First-principles data

formula, space group, system, method, remark, result
platinum diphosphide, C2/c, -, MACE-MPA-0 (machine-learned potential), -, bulk modulus B 159 GPa
Ga3PAs2, Pmm2, +2% biaxial strain in the (100) plane, HSE06@PBE, -, calculated E_gap 1.32 eV
WZrS2Te2, P-6m2, "+1.5% biaxial strain in the (0001) plane, other dimensions held", DFT (r2SCAN), -, density of states N(E) averaged over approximately EF ± 0.2 eV 0.469 states/eV per atom
Zr2O3S, Pmm2, -1% biaxial strain in the (001) plane, DFT (PBE), doubtful, mh* (harmonic average over directions) 1.324 mₑ
aluminum niobate, I-4m2, -, DFT (r2SCAN), -, density 4.462 g/cm3; average distance from each atom to its closest neighbor 1.924 Å; lattice parameter a 3.803 Å; unit-cell parameter c 9.463 Å; mean Al-site bond distance (CN = 6) 1.926 Å
Pb3Sn, R3m, -, DFT (PBE), -, C13 17.24 GPa; C33 48.56 GPa; C44 10.15 GPa; ν_VRH 0.319; longitudinal sound velocity vl (polycrystalline) 2.424 km/s; shear sound speed (polycrystalline) 1.249 km/s
chalcopyrite copper gallium diselenide, I-42d, -, PET-OMAD-S+D3(BJ) (machine-learned potential), -, lowest zone-center optical phonon frequency (negative if imaginary) 55.41 cm^-1
NbWAl6, P4/mmm, at 16 GPa, DFT (LDA), -, density of states N(E) averaged over approximately EF ± 0.2 eV 0.419 states/eV per atom